We ran HSE06 on r²SCAN geometries on a Zn atom (bonded to 4 O; 3.65 Å from the defect) at an O vacancy holding one H (charge -1; as H on metal; the missing O was bonded to 2 In and 2 Zn; nearest metals Zn at 1.8 Å, In at 2.3 Å, In at 2.4 Å, Zn at 2.7 Å and Zn at 3.6 Å) in amorphous indium zinc oxide with an atomic In:Zn ratio of 1:5 (remark: such values missed their lab check; a learned potential made the glass; it may ionize in a larger cell; metals trap two of the electrons, and in HSE06 such forms are almost never as stable as charge +1) and found that its ⁶⁷Zn quadrupolar coupling constant C_Q is -14.9 MHz.
We ran DFT (r2SCAN) on a Zn atom (bonded to 4 O; 2.44 Å from the defect) at interstitial H (charge +1; as a hydroxyl; nearest metals Zn at 2.4 Å, In at 2.5 Å, Zn at 2.6 Å, Ga at 2.8 Å and Zn at 3.5 Å) in amorphous InGaZnO_x (In/Ga/Zn molar ratio 1/3/2) (remark: such values missed their lab check; a learned potential made the glass) and found that its ⁶⁷Zn quadrupolar coupling constant C_Q is 17.1 MHz and its ηQ is 0.55.
When a Zn atom (bonded to 4 O and 1 H; to 4 O without the defect; 1.86 Å from the defect) at an O vacancy with one H 3.6 Å away (charge -1; as H on metal; the missing O was bonded to 4 Zn; the metals nearest to the vacant site are Zn at 1.6 Å, In at 1.6 Å, Zn at 1.9 Å, Zn at 3.3 Å and Zn at 3.5 Å) in amorphous InGaZnO_x (In/Ga/Zn molar ratio 1/3/6) is calculated with HSE06 on r²SCAN geometries (remark: such values missed their lab check; a learned potential made the glass; metals trap two of the electrons, and in HSE06 such forms are almost never as stable as charge +1), the ⁶⁷Zn quadrupolar coupling constant C_Q is -17.8 MHz.
We ran HSE06 on r²SCAN geometries on a Zn atom (bonded to 4 O at 1.89 to 2.05 Å) in amorphous gallium zinc oxide with an atomic Ga:Zn ratio of 1:5 (defect-free, melt-quenched sample 3) (remark: such values missed their lab check; a learned potential made the glass) and found that its ⁶⁷Zn quadrupolar coupling constant C_Q is -16.8 MHz.
We ran HSE06 on r²SCAN geometries on a Zn atom (bonded to 4 O; 3.76 Å from the defect) at interstitial H (charge -1; as H on metal; nearest metals Zn at 1.6 Å, Ga at 1.8 Å, In at 2.8 Å, In at 3.1 Å and In at 3.3 Å) in amorphous InGaZnO_x (In/Ga/Zn molar ratio 2/1/2) (remark: such values missed their lab check; a learned potential made the glass; usually not the lowest form at this charge) and found that its ⁶⁷Zn quadrupolar coupling constant C_Q is 23.0 MHz.
We ran HSE06 on r²SCAN geometries on a Zn atom (bonded to 4 O; 3.68 Å from the defect) at an O vacancy (charge 0; the missing O was bonded to 4 In; nearest metals In at 1.7 Å, In at 2.4 Å, In at 2.5 Å, In at 2.8 Å and Zn at 3.7 Å) in amorphous indium zinc oxide with an atomic In:Zn ratio of 2:1 (remark: such values missed their lab check; a learned potential made the glass; includes a lasting rearrangement of the glass; the sign means little, as η is near 1) and found that its ⁶⁷Zn quadrupolar coupling constant C_Q is -15.8 MHz.
When a Zn atom (bonded to 3 O; to 4 O without the defect; 2.25 Å from the defect) at an O vacancy with one H 3.7 Å away (charge -1; as H on metal; the missing O was bonded to 2 Ga and 1 Zn; the metals nearest to the vacant site are Zn at 1.4 Å, In at 1.9 Å, Zn at 2.3 Å, Ga at 3.0 Å and Zn at 3.3 Å) in amorphous InGaZnO_x (In/Ga/Zn molar ratio 1/1/2) is calculated with LAK on r²SCAN geometries (remark: such values missed their lab check; a learned potential made the glass; metals trap two of the electrons, and in HSE06 such forms are almost never as stable as charge +1), the ⁶⁷Zn quadrupolar coupling constant C_Q is 46.9 MHz.
When a Zn atom (bonded to 4 O; to 5 O without the defect; 2.49 Å from the defect) at an O vacancy holding one H (charge +1; as H on metal; the missing O was bonded to 2 In, 1 Ga and 1 Zn; nearest metals Ga at 1.7 Å, In at 2.2 Å, In at 2.5 Å, Zn at 2.5 Å and Ga at 3.2 Å) in amorphous InGaZnO_x (In/Ga/Zn molar ratio 2/1/3) is calculated with LAK on r²SCAN geometries (remark: such values missed their lab check; a learned potential made the glass), the ⁶⁷Zn quadrupolar coupling constant C_Q is 23.1 MHz.
When a Zn atom (bonded to 4 O; 2.30 Å from the defect) at an O vacancy holding one H (charge -1; as H on metal; the missing O was bonded to 1 In and 3 Zn; nearest metals Zn at 1.3 Å, In at 2.0 Å, Zn at 2.1 Å, Zn at 2.3 Å and Zn at 3.1 Å) in amorphous indium zinc oxide with an atomic In:Zn ratio of 1:3 is calculated with LAK on r²SCAN geometries (remark: such values missed their lab check; a learned potential made the glass; it may ionize in a larger cell; metals trap two of the electrons, and in HSE06 such forms are almost never as stable as charge +1), the ⁶⁷Zn quadrupolar coupling constant C_Q is 25.9 MHz.
We ran DFT (r2SCAN) on a Zn atom (bonded to 5 O at 1.95 to 2.32 Å) in amorphous gallium zinc oxide with an atomic Ga:Zn ratio of 1:2 (defect-free, melt-quenched sample 6) (remark: such values missed their lab check; a learned potential made the glass) and found that its ⁶⁷Zn quadrupolar coupling constant C_Q is -22.5 MHz and its ηQ is 0.57.
When a Zn atom (bonded to 4 O; 2.92 Å from the defect) at an O vacancy (charge +2; the missing O was bonded to 1 Ga and 3 Zn; nearest metals Ga at 2.1 Å, Zn at 2.7 Å, Zn at 2.8 Å, Zn at 2.9 Å and Ga at 3.2 Å) in amorphous gallium zinc oxide with an atomic Ga:Zn ratio of 1:1 is calculated with HSE06 on r²SCAN geometries (remark: such values missed their lab check; a learned potential made the glass; includes a lasting rearrangement of the glass; the sign means little, as η is near 1), the ⁶⁷Zn quadrupolar coupling constant C_Q is 20.3 MHz.
When a Zn atom (bonded to 4 O; 3.83 Å from the defect) at interstitial H (charge -1; as a hydroxyl; nearest metals Zn at 2.5 Å, Zn at 2.6 Å, Zn at 2.7 Å, Zn at 2.8 Å and Zn at 2.9 Å) in amorphous In-Zn oxide (In:Zn = 1:2) is calculated with DFT (r2SCAN) (remark: such values missed their lab check; a learned potential made the glass; it may ionize in a larger cell; metals trap two of the electrons, and in HSE06 such forms are almost never as stable as charge +1; includes a lasting rearrangement of the glass), the ⁶⁷Zn quadrupolar coupling constant C_Q is 15.9 MHz and the ηQ is 0.49.
We ran HSE06 on r²SCAN geometries on a Zn atom (bonded to 4 O at 1.96 to 2.05 Å) in amorphous InGaZnO_x (In/Ga/Zn molar ratio 3/2/1) (defect-free, melt-quenched sample 6) (remark: such values missed their lab check; a learned potential made the glass) and found that its ⁶⁷Zn quadrupolar coupling constant C_Q is 14.3 MHz.
We ran HSE06 on r²SCAN geometries on a Zn atom (bonded to 4 O; 3.11 Å from the defect) at an O vacancy holding one H (charge +1; as H on metal; the missing O was bonded to 4 In; nearest metals In at 2.1 Å, In at 2.3 Å, In at 2.3 Å, In at 2.5 Å and In at 3.1 Å) in amorphous InGaZnO_x (In/Ga/Zn molar ratio 3/1/1) (remark: such values missed their lab check; a learned potential made the glass) and found that its ⁶⁷Zn quadrupolar coupling constant C_Q is 15.1 MHz.
We ran HSE06 on r²SCAN geometries on a Zn atom (bonded to 4 O; 3.97 Å from the defect) at an O vacancy with one H 3.7 Å away (charge -1; as H on metal; the missing O was bonded to 2 In and 2 Zn; the metals nearest to the vacant site are Zn at 1.8 Å, In at 2.0 Å, Zn at 2.3 Å, In at 2.7 Å and In at 3.4 Å) in amorphous InGaZnO_x (In/Ga/Zn molar ratio 5/1/6) (remark: such values missed their lab check; a learned potential made the glass; it may ionize in a larger cell; metals trap two of the electrons, and in HSE06 such forms are almost never as stable as charge +1) and found that its ⁶⁷Zn quadrupolar coupling constant C_Q is -23.7 MHz.
We ran LAK on r²SCAN geometries on a Zn atom (neighbours O at 1.96, 2.03, 2.05 and 2.25 Å; H at 1.77 Å; nearest metal In at 2.95 Å; 1.77 Å from the defect) at an O vacancy holding one H (charge -1; as H on metal; the missing O was bonded to 2 In, 1 Ga and 1 Zn; nearest metals In at 1.8 Å, Zn at 1.9 Å, Ga at 2.3 Å, In at 2.6 Å and Zn at 3.0 Å) in InGaZnO4 in the amorphous state (remark: such values missed their lab check; a learned potential made the glass; it may ionize in a larger cell; metals trap two of the electrons, and in HSE06 such forms are almost never as stable as charge +1) and found that its ⁶⁷Zn quadrupolar coupling constant C_Q is -11.7 MHz and its ηQ is 0.59.